DFT results

* polar Pca2₁ phase of ZrO2 with 3.12 cat.% Be and compensating vacancies on 1.56% of O sites, (111) layer under equibiaxial strain of +2%, one Zr31BeO63 special quasi-random cell, domain-wall-free switching through Pbcm with oxygen displaced across the cation layers: DFT (r2SCAN) (remark: not checked against measurements) switching barrier 183.1 meV per formula unit, energy of the reversed state relative to the start, with the dopants left in place 21.4 meV per formula unit, spontaneous polarization (half the charge switched along c) 78.3 μC/cm²